First-principles data

With HSE06 hybrid DFT, we obtain for interstitial O near the interface of monoclinic HfO2(001) on amorphous SiO2 (5.1 Å into the monoclinic HfO2 from interface 2, bonded to 3 Hf + 1 O at charge +2, bonded to 3 Hf at charge -2) (remark: one site in one model; a metastable level; the defect moves or rebonds away from this site; this method missed its lab check) a vertical level above the valence band of monoclinic HfO₂, charge -1 to -2 of 3.40 eV, a lattice relaxation energy following the vertical -1 → -2 transition of 1.82 eV, a vertical level above the valence band of monoclinic HfO₂, charge -2 to -1 of 0.21 eV, a lattice relaxation energy following the vertical -2 → -1 transition of 1.37 eV and a mass-weighted distortion ΔQ (-1/-2) of 3.9 amu^½ Å.